According to PET-MAD-S 1.6 (machine-learned potential), NaNCO (R-3) has a V/N of 18 Å³ per atom.

According to HSE06, LiCa4B3N6 (Im-3m) has a computed VBM–CBM gap of 3.3 eV.

At the SOGGA level, TaAgAl (I4mm) shows a V/N of 16 Å³ per atom.

According to PBEsol, Na2MgSnSe4 (I-4) (under 0.5 GPa) has a V/N of 28 Å³ per atom.